Calculated properties

Task: estimate the r2SCAN meta-GGA result for Ca2CuAuAs2 [P-6m2].
Answer: mean Bader charge (Ca) 1.46 e, mean Bader charge (Cu) -0.12 e, mean Bader charge (Au) -0.76 e and mean Bader charge (As) -1.02 e

Task: estimate the r²SCAN+rVV10 result for Fr₃AuSe₂ [R-3c].
Answer: mean Bader charge (Fr) 0.77 e, mean Bader charge (Au) -0.29 e and mean Bader charge (Se) -1.01 e